{"formula": "α-cristobalite SiO2(101) slab terminated by 2.4 Me3SiO and 2.4 OH groups per nm² of surface", "case": "surface O atom (bonded to H and Si; 3.3 Å below the surface's top heavy atom; one of 4 alike)", "xc": "r2SCAN+rVV10", "remark": "one of several forms of this termination", "oxygen–hydrogen bond length [Å]": 0.96, "oxygen–silicon bond length [Å]": 1.62}
{"formula": "amorphous InGaZnO4", "case": "O atom (bonded to 2 In, 1 Ga and 1 Zn; 2.88 Å from the defect) at an O vacancy (charge 0; the missing O was bonded to 3 In and 1 Ga; nearest metals Ga at 1.8 Å, In at 2.0 Å, In at 2.3 Å, In at 2.6 Å and Ga at 3.6 Å)", "xc": "r2SCAN", "remark": "such values missed their lab check; a learned potential made the glass; it may ionize in a larger cell", "oxygen-17 quadrupolar coupling C_Q [MHz]": 4.33, "EFG tensor asymmetry": 0.57}
{"formula": "gaseous P(tBu)Cl2⁻", "case": "doublet, anion of: (tert-butyl)dichlorophosphine", "xc": "ωB97X-D3(BJ)", "zero-point energy [eV]": 3.386}
{"formula": "0°-aligned WS2 bilayer undergoing interlayer slip from AbA-BcB to AbA-CaC stacking", "case": "under a vertical pressure of 2 GPa, sites lettered from the bottom, anions in capitals", "xc": "optB86b-vdW", "remark": "not checked against measurements", "fixed lattice constant (a = a_monolayer) [Å]": 3.168, "change in the potential step ΔV = V(vacuum above) − V(vacuum below) [mV]": 173.3, "switchable 2D polarization (half the absolute change in out-of-plane dipole moment per unit area) [pC/m]": 0.767, "single-layer 2D elastic constant C11 [N/m]": 151.2, "single-layer 2D elastic constant C12 [N/m]": 31.5}
{"formula": "CH3F adsorbed on Mo(321)", "xc": "detailed balance with unit sticking on r2SCAN+rVV10//rev-vdW-DF2", "remark": "the same calculation in rev-vdW-DF2 missed its lab check on binding energies", "log10 k_des (s⁻¹) at 200 °C": 8.6, "log10 k_des (s⁻¹) at 300 °C": 9.5, "log10 k_des (s⁻¹) at 400 °C": 10.2}
{"formula": "Ge:As (Fd-3m, 3.12 at.% substitutional, N_As = 1.4×10²¹ cm⁻³)", "case": "periodic array of neutral dopants, at the undoped r2SCAN lattice, no spin-orbit coupling, conduction band edge taken at L", "xc": "r2SCAN", "remark": "the same calculation in HSE06 missed its lab check; the Fermi level is uncertain; the sampled k-points may miss some valleys", "Fermi level with the valence band maximum set to zero [eV]": 0.935, "absorption-edge blueshift [eV]": 0.597}
{"formula": "surface reaction HCl_ad → Cl_ad + H_ad on the Al termination of γ-TiAl(110)", "xc": "RPBE//rev-vdW-DF2", "remark": "not checked against measurements", "energy of reaction with all species adsorbed separately [eV]": -1.41}
{"formula": "the gas-phase reaction [Be(OtBu)2]2 → 2 Be(OtBu)2", "xc": "ωB97M(2)//PBE0-D3(BJ)", "remark": "not checked against measurements", "dissociation enthalpy at 298 K [kJ mol⁻¹]": 224.3}